Within r2SCAN meta-GGA, O_i in a-InGaZnO$_4$ (at a site where it rests at charge 0 as a peroxide ion, with O bonded to In at 2.15 Å, Ga at 2.20 Å, In at 2.30 Å, and O bonded to Ga at 1.95 Å, Zn at 2.13 Å) (remark: a learned potential made the glass; not checked against measurements, and a related check on crystals missed; a single hole may be bound too weakly; one site in one model; includes a lasting rearrangement of the glass) is found to have a U_eff of -0.67 eV.